First-principles data

AlI3 adsorbed on Al/Ni-terminated NiAl(110) precovered with 3.2 PF3 per nm² (0.94 nm² cell) was studied in rev-vdW-DF2 (remark: it may split as it lands), where its net Bader charge of the adsorbate equals 0.19 e, its work-function difference between the surface with and without the adsorbate equals -0.01 eV and its largest harmonic frequency of the adsorbed species equals 378 cm-1. Sc(Si) in β-Si₃N₄ (charge 0, spin 1/2, about Cs symmetry, nucleus: N with 2 Si at 1.74 Å and 1 Sc at 2.06 Å, with the most spin) was studied in r2SCAN on HSE06 geometries, where its e²Qq/h (¹⁴N) equals 3.92 MHz and its spin density integrated over the atom's Voronoi cell equals 0.601 electrons. An O atom (neighbours Ga at 1.80 Å (which has 4 O), Ga at 2.03 Å (3 O), In at 2.11 Å (5 O); 3.17 Å from the defect) at an O vacancy (charge 0; the missing O was bonded to 1 In and 3 Ga; nearest metals Ga at 1.5 Å, Ga at 2.0 Å, Ga at 2.4 Å, In at 2.5 Å and Ga at 3.2 Å) in non-crystalline In–Ga–Zn oxide with [In]:[Ga]:[Zn] = 1:4:1 was studied in DFT-r2SCAN (remark: not checked against measurements; a learned potential made the glass; with the core hole its sign may differ), where its O 1s binding energy shift without final-state effects, relative to the O average in the defect-free film equals -0.07 eV and its initial-state chemical shift of the O 1s XPS binding energy from the same atom's defect-free value equals -0.55 eV. Within rev-vdW-DF2, an ordered monolayer of the carboxylic acid C12H22O2 (R-COOH → RCOO* + ½ H2, R = undec-10-enyl) on unmodified copper (100) (Γ = 3.94 molecules nm⁻², 1/cell) is found to have a total number of gauche linkages in the tails of 0 per cell, a mean count of surface attachment bonds of 3 per molecule and an average length of the bonds between the molecule's oxygen and surface copper of 2.07 angstrom. gaseous V(NtBu)I3 (name: (tert-butylimido)triiodovanadium) was studied in binary-encounter-Bethe (BEB) theory on Hartree-Fock orbitals with an ωB97M-V threshold (remark: not checked against measurements; its ionization threshold is unsure), where its total electron impact ionisation cross-section at 10 eV equals 0.454 Å², its total electron impact ionisation cross-section at 12 eV equals 2.34 Å², its total electron impact ionisation cross-section at 15 eV equals 6.56 Å², its total electron impact ionisation cross-section at 20 eV equals 13.5 Å², its total electron impact ionisation cross-section at 30 eV equals 22.4 Å² and its total electron impact ionisation cross-section at 50 eV equals 28.7 Å². Li(Nb) in NbN in P6̄m2, #187 was studied in optB86b-vdW on r2SCAN geometries (remark: not checked against measurements), where its heat of solution of lithium (references: bulk Li and bulk Nb) equals 2.27 eV. A nearest-neighbor Cd(In)–Sn(In) pair in InP (charge 0, atom: P with 1 Sn at 2.50 Å, 2 In at 2.57 Å and 1 Cd at 2.58 Å, 2.5 Å from the defect) was studied in r2SCAN ΔSCF (remark: such values missed their lab check, which had only other elements; one k-point can split like atoms by about 0.3 eV), where its binding-energy shift of the P 2p photoemission peak from its position in the defect-free material equals 0.13 eV, its initial-state contribution to the P 2p core-level shift relative to the perfect crystal equals 0.13 eV and its final-state relaxation contribution to the P 2p BE shift from the perfect-lattice value equals 0.00 eV. Within DFT-HSE06, vanadium (V, which isn't a vacancy) on B's site in BN in F-43m (charge -1, spin 3/2, about C3v symmetry, nucleus: N with 4 B at 1.56 to 1.59 Å, 3.01 Å from the atom with the most spin, mean of 3 alike) is found to have an isotropic ¹⁴N hfcc of 2.51 MHz, a dipolar hyperfine coupling T of ¹⁴N (A∥ = A_iso + 2T) of 0.19 MHz, an e²Qq/h (¹⁴N) of 0.21 MHz, a quadrupolar asymmetry parameter ηQ of 0.72, a spin density integrated over the atom's Voronoi cell of 0.004 electrons and an atomic s spin population ρs (PAW sphere) of 0.002 electrons. Within HSE06 on r2SCAN geometries, an O atom (neighbours Ga at 1.89 Å (which has 5 O), Ga at 1.93 Å (5 O), Zn at 1.95 Å (4 O), Zn at 2.38 Å (4 O); 3.98 Å from the defect) at an O vacancy holding two H (charge 0; as two H on metals; the missing O was bonded to 2 Ga and 1 Zn; nearest metals Zn at 1.7 Å, Ga at 2.3 Å, Ga at 2.3 Å, Zn at 3.4 Å and Ga at 3.4 Å) in amorphous oxide of Ga and Zn in the atomic ratio 1:2 (remark: such values missed their lab check; a learned potential made the glass) is found to have a ¹⁷O quadrupole coupling constant (C_Q) of 3.88 MHz and a ηQ of 0.42. Within DFT-r2SCAN, an O atom (bonded to 3 In and 1 Zn; 3.18 Å from the defect) at an O vacancy with one H 2.1 Å away (charge -1; as H on metal; the missing O was bonded to 2 Ga and 1 Zn; the metals nearest to the vacant site are Ga at 1.6 Å, Zn at 1.9 Å, Ga at 1.9 Å, Ga at 2.7 Å and Zn at 3.4 Å) in non-crystalline In–Ga–Zn oxide with [In]:[Ga]:[Zn] = 2:1:1 (remark: not checked against measurements; a learned potential made the glass; it may ionize in a larger cell; metals trap two of the electrons, and in HSE06 such forms are almost never as stable as charge +1; without the cell's charged background, about 0.2 eV higher per unit of positive charge; with the core hole its sign may differ) is found to have an O 1s binding energy shift without final-state effects, relative to the O average in the defect-free film of 0.14 eV and an initial-state chemical shift of the O 1s XPS binding energy from the same atom's defect-free value of 0.12 eV. A nearest-neighbor As(N)–Fe(Ga) pair in GaN (charge +1, spin 2, about C3v symmetry, nucleus: Fe with 3 N at 1.91 Å and 1 As at 2.30 Å, part of the defect and with the most spin) was studied in DD-PBE0 on HSE06 geometries (remark: may be spin-contaminated), where its spin density integrated over the atom's Voronoi cell equals 3.562 electrons. A neutral S atom on Si's site in Si(111)-H surface (slab model with a 1.15 nm² lateral cell) was studied in rev-vdW-DF2//r2SCAN+rVV10 (remark: r2SCAN+rVV10 missed its lab check), where its E_seg(8→2) (negative = favourable) equals 0.11 eV, its energy of segregation from the 8th to the 3rd atomic layer (negative when favoured) equals 0.05 eV and its segregation energy from the eighth atomic layer to the top atomic layer, with that site's H gone to the gas as ½ H₂ (negative if favourable) equals -1.26 eV. A nearest-neighbor Sc(Si)–Ti(Si) pair in 4H-SiC in P6₃mc, #186 (4H polytype, charge -1, on the Si site with 4 C at 1.88 to 1.89 Å, atom: Ti with 4 C at 1.92 to 2.03 Å, part of the defect) was studied in HSE06 ΔSCF on r2SCAN geometries (remark: such values missed their lab check, which had only other elements), where its Ti 2p core-level binding energy shift relative to substitutional Ti on the Si site in charge state 0 equals -0.64 eV. Within harmonic transition-state theory on r2SCAN+rVV10//rev-vdW-DF2, the surface step CpIr(cod)* → Ir(cyclo[CCHCHCHCH])(cod)* + H* on the Ir(100) surface (cod: 1,5-cyclooctadiene) (remark: the same calculation in rev-vdW-DF2 missed its lab check on barriers) is found to have a log10 of the forward rate constant in s⁻¹ at 200 °C of 8.6, a log10 of the forward rate constant in s⁻¹ at 300 °C of 9.3, a log10 of the forward rate constant in s⁻¹ at 400 °C of 9.7 and a reactive sticking coefficient at 300 °C (log10) of 0.0. a free-standing (0001) film of 6 cation layers cut from wurtzite (P63mc) AlN (2×2 cell, with 1 × (OH⁻ added on the positive face and H⁺ added on the negative face) per 33 Å² cell) was studied in LDA on r2SCAN+rVV10 geometries (remark: not checked against measurements; unsure, as the film's gap is nearly or fully closed in r2SCAN+rVV10; includes the effect of the field from its faces' net charge; it may have no barrier to the lower form; only metastable), where its slab energy in excess of the bulk crystal and free H₂O at 0 K, divided by the total area of both surfaces equals 2.191 J/m2 and its relative energy (bulk P63mc wurtzite plus free H₂O at 0 K set to zero) equals 379.9 meV per cation. Within ωB97M-V//ωB97X-D3(BJ), the gas-phase dissociation Si(OMe)3(dmp) → Si(OMe)3 + dmp (dmp: 3-dimethylaminopropyl) (remark: not checked against measurements) is found to have a 0 K bond dissociation energy of 4.14 eV. Within LAK on r2SCAN geometries, an O atom (bonded to 2 In and 1 Zn; 3.10 Å from the defect) at an O vacancy holding two H (charge 0; as two H on metals; the missing O was bonded to 3 In and 1 Ga; nearest metals Ga at 1.9 Å, In at 2.3 Å, In at 2.4 Å, In at 2.8 Å and Zn at 3.3 Å) in low-density amorphous InGaZnO₄ (5.53 g/cm³) (remark: such values missed their lab check; a learned potential made the glass; includes a lasting rearrangement of the glass) is found to have a ¹⁷O quadrupole coupling constant (C_Q) of 3.70 MHz. Within DFT-r2SCAN, an O atom (bonded to 3 Zr at 2.08 to 2.22 Å; 2.7 Å from the defect's centre; 4.3 Å into the monoclinic ZrO2(010) from the electrode's outer plane) at an O vacancy (2.0 Å into the monoclinic ZrO2(010) from the electrode's outer plane) in a stack of monoclinic ZrO₂(010) slab contacted on both sides by TiN(001) (remark: one small model of the interface; the stack has a lower, rebuilt form; the stack's own moments are left out) is found to have an O Bader charge (ground state) of -1.37 e. In on Si's site in MoSi2 in I4/mmm was studied in DFT-r2SCAN (remark: not checked against measurements; may not be converged with the cell's size), where its heat of solution of indium (references: bulk In and bulk Si) equals 2.22 eV. The reaction Si-O + H2 → Si-H + H-O of one molecule with one Si-O bond in Si₄O₅N₂ in non-crystalline form (average of 3 typical bonds) was studied in rev-vdW-DF2 on r2SCAN+rVV10 geometries (remark: barely checked against measurements; a learned potential made the glass; probably about 0.2 eV too low, to judge by coupled cluster on molecules; at some sites the attacked bond doesn't fully break), where its ETS (vs. free gas + empty glass) equals 2.57 eV and its Ea (from the molecule's lowest state next to the bond) equals 2.58 eV. Within transition-state theory with Eckart tunneling on ωB97M-V//ωB97X-D3(BJ), the gas-phase oxygen transfer Cu(hfac) + N2O → CuO(hfac) + N2 (hfac: hexafluoroacetylacetonate) (remark: this method missed its lab check on rates; spin-contaminated; part of the path wasn't followed, so the barrier may be higher; needs a change of spin, so may be far slower; a far lower saddle may exist) is found to have a base-10 logarithm of the high-pressure-limit probability of reaction per collision on the singlet potential energy surface at 100 °C of -16.8, a base-10 logarithm of the high-pressure-limit probability of reaction per collision on the singlet potential energy surface at 200 °C of -14.0, a base-10 logarithm of the high-pressure-limit probability of reaction per collision on the singlet potential energy surface at 300 °C of -12.2 and a base-10 logarithm of the high-pressure-limit probability of reaction per collision on the singlet potential energy surface at 400 °C of -10.9. a short-circuited Pt(111)/Hf₀.₅Zr₀.₅O₂(111)/Pt(111) capacitor with the film in the ferroelectric Pca2_1 phase (6 cation planes thick, ordered alloy, fcc Pt strained to fit the film, abrupt single-domain model, polarization counted from cubic fluorite, with Al in place of all the outermost cations and 1/2 O removed for each outermost cation at its top interface, at the top electrode) was studied in RPBE on r2SCAN+rVV10 geometries (remark: the same calculation in r2SCAN+rVV10 missed its lab check; an electrode reconstructed; includes any change in the interface's bonding), where its Φn(P away from electrode) − Φn(P toward electrode) equals -0.48 eV. Within rev-vdW-DF2, a bilayer of GaSe-type GaInSe2 (Se-Ga-In-Se from the bottom) on ZrSe2 in AbC BccB stacking (site letters run upward, cations lowercase and anions uppercase, layers constrained to equal in-plane lattice constants) (remark: not checked against measurements) is found to have a potential step ΔV (upper minus lower vacuum) of -236.3 mV, an ω_shear (rigid layers) of 10.8 cm-1 and an interlayer breathing frequency ωLB in the rigid-layer model of 27.6 cm-1. Within rev-vdW-DF2, the reaction Ru(cymene)(chd)(g) + 69/4 O2(g) → Ru(s) + 16 CO2(g) + 17/2 H2(g) + 5/2 H2O(g) (chd: 1,3-cyclohexadiene, cymene: p-cymene) (remark: this method missed its lab check, putting depositions too far uphill) is found to have an electronic contribution to the reaction energy of -67.82 eV, a reaction Gibbs energy at 200 °C with all gaseous species at partial pressures of 1 bar of -73.85 eV, a reaction Gibbs energy at 300 °C with all gaseous species at partial pressures of 1 bar of -74.88 eV and a reaction Gibbs energy at 400 °C with all gaseous species at partial pressures of 1 bar of -75.93 eV. Within r2SCAN+rVV10, Tm-doped polar orthorhombic HfO₂ (Pca2₁) with Tm on 12.5% of cation sites and charge-compensating vacancies on 3.12% of O sites (unstressed, one Hf₂₈Tm₄O₆₂ SQS, uniform polarization inversion, polar → tetragonal → reversed polar) (remark: not checked against measurements) is found to have a switching barrier Eb of 39.3 meV per formula unit, a reaction energy of polarization switching, E_final − E_initial, without dopant rearrangement of 33.6 meV per formula unit and a half the switched polarization along c of 38.6 μC cm⁻². Within DFT-r2SCAN, sphalerite-type BeO with Zn occupying 33.3% of the cation sublattice (zero stress, one Be₃₂Zn₁₆O₄₈ special quasirandom structure (SQS)) (remark: not checked against measurements) is found to have a cell length a of 4.049 angstrom. Within PBEsol on HSE06 geometries, Zn on Si's site next to interstitial Cr in diamond cubic Si in Fd-3m (charge +1, spin 3/2, about C3v symmetry, nucleus: Si with 4 Si at 2.34 to 2.40 Å and 1 Cr at 2.57 Å, 2.57 Å from the atom with the most spin, mean of 3 alike) (remark: may be spin-contaminated) is found to have a spin density integrated over the atom's Voronoi cell of 0.069 electrons. Within r2SCAN on r2SCAN+rVV10 geometries, the reaction Ga-O + HF → Ga-F + H-O of one molecule with one Ga-O bond in amorphous Ga2O3 (at one 1.84 Å bond picked as typical, with the attacked Ga bonded to 5 O, and the leaving O to 3 Ga at angles of 99° and 129° to the bond) (remark: the same calculation in r2SCAN+rVV10 missed its lab check on reaction energies; a learned potential made the glass; other bonds change too; the search is unsure in glasses with a metal; the attacked bond doesn't fully break) is found to have a net reaction energy E_rxn (reference: molecule in vacuum and empty glass matrix, negative values favorable) of -0.41 eV. A nearest-neighbor Hᵢ–Hᵢ pair in ZrSiO₄ in I4₁/amd, #141 (charge -1, spin 1/2, about C1 symmetry, nucleus: Si with 4 O at 1.61 to 1.64 Å, 3.69 Å from the atom with the most spin) was studied in DD-PBE0 on HSE06 geometries (remark: this charge is never the stable one), where its spin density integrated over the atom's Voronoi cell equals 0.004 electrons. the reaction CH3NC(CH3)NCH* + O* → CH3NC(CH3)NC* + OH* on Co(0001) was studied in r2SCAN+rVV10//rev-vdW-DF2 (remark: not checked against measurements), where its reaction energy relative to isolated adsorbed species, without coadsorbate interactions equals 0.04 eV. H₂O(a) → OH(a) + H(a) on the Mo(321) surface with a preadsorbed iodine density of 6.3 atoms/nm² (slab area 1.11 × 10⁻¹⁴ cm² per cell) was studied in rev-vdW-DF2, where its breaking O-H bond distance at the TS equals 1.28 angstrom, its absolute value of the transition-state imaginary frequency, frozen slab equals 1395 cm-1, its Bader charge on the adsorbate in the transition state (net) equals -0.42 e and its ZPVE correction to the forward barrier height equals -0.19 eV. Within r2SCAN-D4//ωB97X-D3(BJ), the gas-phase dissociation InCl2(hfac) → InCl(hfac) + Cl (hfac: hexafluoroacetylacetonato) (remark: not checked against measurements) is found to have a 0 K bond dissociation energy of 3.79 eV.